{"formula": "chromium iron antimonide (CrFe₃Sb₄)", "sg": "No. 164", "case": "(101̄0) facet, 3.4 Å thick film", "xc": "PBEsol+DMFT", "max. long-lived d moment (PM state) [μ_B]": 4.240, "largest instantaneous d-shell magnetic moment [μ_B]": 4.332}
{"formula": "BaSrNi2O6", "sg": "P-6m2", "xc": "PBEsol+DMFT", "max. long-lived d moment (PM state) [μ_B]": 0.000, "largest instantaneous d-shell magnetic moment [μ_B]": 1.176}
{"formula": "Mn₂IrRhCo₂Al₂", "sg": "No. 115", "case": "In-on-Ir substitution (InIr), site fraction 1/4", "xc": "PBEsol+DMFT", "max. long-lived d moment (PM state) [μ_B]": 3.588, "largest instantaneous d-shell magnetic moment [μ_B]": 3.744}
{"formula": "yttrium iron carbide (YFeC)", "sg": "No. 131", "case": "neutral C-site vacancy (VC), 24-atom supercell", "xc": "PBEsol+DMFT", "max. long-lived d moment (PM state) [μ_B]": 2.394, "largest instantaneous d-shell magnetic moment [μ_B]": 2.642}
{"formula": "vanadium platinum telluride (VPt₃Te₈)", "sg": "No. 164", "case": "Bi-on-Pt substitution (Bi(Pt)) (site 2 of 2), site fraction 1/9", "xc": "PBEsol+DMFT", "max. long-lived d moment (PM state) [μ_B]": 2.420, "largest instantaneous d-shell magnetic moment [μ_B]": 2.772}
{"formula": "intermetallic Mn₂FeCo", "sg": "No. 139", "case": "(100) facet, 3.4 Å thick film", "xc": "PBEsol+DMFT", "max. long-lived d moment (PM state) [μ_B]": 3.716, "largest instantaneous d-shell magnetic moment [μ_B]": 3.830}
{"formula": "rhodium(III) bromide (RhBr₃)", "sg": "No. 12", "xc": "PBEsol+DMFT", "max. long-lived d moment (PM state) [μ_B]": 0.000, "largest instantaneous d-shell magnetic moment [μ_B]": 1.131}
{"formula": "manganese gallium germanide (MnGaGe)", "sg": "No. 129", "xc": "PBEsol+DMFT", "max. long-lived d moment (PM state) [μ_B]": 1.817, "largest instantaneous d-shell magnetic moment [μ_B]": 2.516}
{"formula": "lithium magnesium manganese fluoride (Li₂MgMnF₆)", "sg": "No. 146", "case": "Cd-on-Li substitution (CdLi) (site 1 of 2), site fraction 1/8", "xc": "PBEsol+DMFT", "max. long-lived d moment (PM state) [μ_B]": 4.920, "largest instantaneous d-shell magnetic moment [μ_B]": 4.928}
{"formula": "vanadium cobalt nickel silicide (V₃CoNi₂Si₃)", "sg": "No. 156", "xc": "PBEsol+DMFT", "max. long-lived d moment (PM state) [μ_B]": 1.010, "largest instantaneous d-shell magnetic moment [μ_B]": 2.169}
{"formula": "MnGa4", "sg": "Im-3m", "case": "Pt substituting for Mn, 1 in 8", "xc": "PBEsol+DMFT", "max. long-lived d moment (PM state) [μ_B]": 0.882, "largest instantaneous d-shell magnetic moment [μ_B]": 2.060}
{"formula": "barium lanthanum titanium oxide (BaLaTi₂O₆)", "sg": "No. 123", "case": "Y-on-Ba substitution (YBa), site fraction 1/4", "xc": "PBEsol+DMFT", "max. long-lived d moment (PM state) [μ_B]": 0.194, "largest instantaneous d-shell magnetic moment [μ_B]": 1.281}
{"formula": "rubidium iron oxide (Rb₃FeO₃)", "sg": "No. 12", "xc": "PBEsol+DMFT", "max. long-lived d moment (PM state) [μ_B]": 4.643, "largest instantaneous d-shell magnetic moment [μ_B]": 4.677}
{"formula": "magnesium manganese indium sulfide (MgMnIn₄S₈)", "sg": "No. 160", "xc": "PBEsol+DMFT", "max. long-lived d moment (PM state) [μ_B]": 4.484, "largest instantaneous d-shell magnetic moment [μ_B]": 4.529}
{"formula": "manganese aluminum (MnAl)", "sg": "No. 221", "case": "Mg-on-Mn substitution (MgMn), site fraction 1/16", "xc": "PBEsol+DMFT", "max. long-lived d moment (PM state) [μ_B]": 2.684, "largest instantaneous d-shell magnetic moment [μ_B]": 3.035}
{"formula": "calcium lanthanum titanium oxide (CaLa₃Ti₄O₁₂)", "sg": "No. 6", "xc": "PBEsol+DMFT", "max. long-lived d moment (PM state) [μ_B]": 0.321, "largest instantaneous d-shell magnetic moment [μ_B]": 1.307}
{"formula": "intermetallic Rh₃Ru₄Ti", "sg": "No. 25", "xc": "PBEsol+DMFT", "max. long-lived d moment (PM state) [μ_B]": 0.112, "largest instantaneous d-shell magnetic moment [μ_B]": 1.599, "effective mass enhancement": 1.189}
{"formula": "intermetallic VMnIrNi", "sg": "No. 47", "xc": "PBEsol+DMFT", "max. long-lived d moment (PM state) [μ_B]": 2.257, "largest instantaneous d-shell magnetic moment [μ_B]": 2.879}
{"formula": "intermetallic Fe₂RhAu", "case": "(100)-oriented slab, ~8 Å slab cut parallel to {110} of the tetragonal parent structure, with Zn occupying the outermost Au sites", "xc": "PBEsol+DMFT", "max. long-lived d moment (PM state) [μ_B]": 2.736, "largest instantaneous d-shell magnetic moment [μ_B]": 2.878}
{"formula": "hafnium titanium nitride (Hf₄TiN₅)", "sg": "No. 87", "case": "(110) facet, 5.0 Å thick film", "xc": "PBEsol+DMFT", "max. long-lived d moment (PM state) [μ_B]": 0.113, "largest instantaneous d-shell magnetic moment [μ_B]": 1.439, "effective mass enhancement": 1.045}
{"formula": "beta-nickel pyrophosphate", "case": "neutral O-site vacancy (VO) (site 1 of 3), 33-atom supercell", "xc": "PBEsol+DMFT", "remark": "not the ground state", "max. long-lived d moment (PM state) [μ_B]": 1.898, "largest instantaneous d-shell magnetic moment [μ_B]": 1.925}
{"formula": "CoBiAsO₅", "sg": "No. 2", "case": "neutral interstitial Li (Liᵢ), 32-atom supercell", "xc": "PBEsol+DMFT", "max. long-lived d moment (PM state) [μ_B]": 2.895, "largest instantaneous d-shell magnetic moment [μ_B]": 2.917}
{"formula": "Fe2Rh6B", "sg": "Fm-3m", "xc": "PBEsol+DMFT", "max. long-lived d moment (PM state) [μ_B]": 2.929, "largest instantaneous d-shell magnetic moment [μ_B]": 3.086}
{"formula": "scandium ruthenium germanide (Sc₆Ru₅Ge)", "sg": "No. 71", "xc": "PBEsol+DMFT", "max. long-lived d moment (PM state) [μ_B]": 0.043, "largest instantaneous d-shell magnetic moment [μ_B]": 1.435, "effective mass enhancement": 1.066}
{"formula": "intermetallic RhCo₂", "sg": "No. 129", "case": "(001) facet, 10.4 Å thick film", "xc": "PBEsol+DMFT", "max. long-lived d moment (PM state) [μ_B]": 0.956, "largest instantaneous d-shell magnetic moment [μ_B]": 1.696, "effective mass enhancement": 2.334}
{"formula": "intermetallic TiMnCo₄", "sg": "No. 216", "xc": "PBEsol+DMFT", "max. long-lived d moment (PM state) [μ_B]": 3.560, "largest instantaneous d-shell magnetic moment [μ_B]": 3.715}
{"formula": "intermetallic MnCo₂", "sg": "No. 63", "case": "(010) facet, 12.7 Å thick film", "xc": "PBEsol+DMFT", "max. long-lived d moment (PM state) [μ_B]": 1.507, "largest instantaneous d-shell magnetic moment [μ_B]": 2.539, "effective mass enhancement": 2.019}
{"formula": "Ba4MnTaO8", "sg": "Cmmm", "xc": "PBEsol+DMFT", "max. long-lived d moment (PM state) [μ_B]": 3.926, "largest instantaneous d-shell magnetic moment [μ_B]": 4.008}
{"formula": "tantalum iron boride (TaFeB₄)", "sg": "No. 191", "case": "(112̄0) facet, 4.6 Å thick film", "xc": "PBEsol+DMFT", "max. long-lived d moment (PM state) [μ_B]": 0.928, "largest instantaneous d-shell magnetic moment [μ_B]": 1.902, "effective mass enhancement": 2.275}
{"formula": "vanadium titanium molybdenum sulfide (V₂TiMoS₈)", "sg": "No. 25", "case": "Pb-on-vanadium substitution (Pb(V)) (site 2 of 2), site fraction 1/4", "xc": "PBEsol+DMFT", "max. long-lived d moment (PM state) [μ_B]": 0.830, "largest instantaneous d-shell magnetic moment [μ_B]": 1.878}
{"formula": "intermetallic IrCo₆Ni₅", "sg": "No. 65", "case": "neutral antisite Ni on the Co sublattice (NiCo) (next to 4 Co, 2 Ir and 6 Ni), 36-atom supercell", "xc": "PBEsol+DMFT", "max. long-lived d moment (PM state) [μ_B]": 1.078, "largest instantaneous d-shell magnetic moment [μ_B]": 1.703}
{"formula": "NiAg2Cu4", "sg": "R3m", "xc": "PBEsol+DMFT", "max. long-lived d moment (PM state) [μ_B]": 0.321, "largest instantaneous d-shell magnetic moment [μ_B]": 1.011, "effective mass enhancement": 1.675}